Computed values

LAK on r2SCAN geometries gives a Ga atom (bonded to 4 O; 3.38 Å from the defect) at an O vacancy holding one H (charge -1; as H on metal; the missing O was bonded to 1 In and 2 Ga; nearest metals Ga at 1.7 Å, Ga at 1.8 Å, In at 2.5 Å, Ga at 3.4 Å and Zn at 3.4 Å) in amorphous InGaZnO4 generated with a cooling rate of 270 K/ps (remark: such values missed their lab check; a learned potential made the glass; metals trap two of the electrons, and in HSE06 such forms are almost never as stable as charge +1; includes a lasting rearrangement of the glass) a C_Q (e²qQ/h) of ⁷¹Ga of 12.8 MHz.